Simulation summary

hybrid DFT (HSE06) predicts that a defect pair of Si on the Al site and Mg on the Al site (Si<sub>Al</sub>–Mg<sub>Al</sub>) in corundum (Al<sub>2</sub>O<sub>3</sub>) (charge-state-specific ground-state geometry) (remark: the supercell may bias an open shell's anisotropy; not checked against measurements) has a change in formation energy per unit tensile biaxial strain in the (001) plane for charge state +1 with the Fermi level at the valence band maximum of 1 meV/%, a rate of change of the formation energy with uniaxial-stress tensile strain along [100], q = +1, Fermi energy at the valence band edge, lowest value over orientations of -3 meV/% and a maximum strain derivative of the defect formation energy over orientations, uniaxial tension along [100], charge state +1, Fermi level at the VBM of 7 meV/%.